Simulation summary

SbAl2PAs2 (I-4m2, tetragonal), at 2 GPa by r2SCAN -> unit-cell parameter a 3.987 Å, lattice parameter c 18.44 Å, mass density 4.039 g/cm³, mean nearest-neighbour distance 2.460 Å, average of the 4 shortest interatomic distances from the Sb site 2.772 Å